Computed values

amorphous In-Ga-O with In:Ga = 1:2, O atom (bonded to 1 In and 2 Ga; 3.63 Å from the defect) at interstitial H (charge +1; as a hydroxyl; nearest metals Ga at 2.4 Å, In at 2.5 Å, Ga at 2.6 Å, In at 2.7 Å and Ga at 2.8 Å) by LAK on r2SCAN geometries (remark: such values missed their lab check; a learned potential made the glass) -> quadrupole coupling C_Q of ¹⁷O 5.01 MHz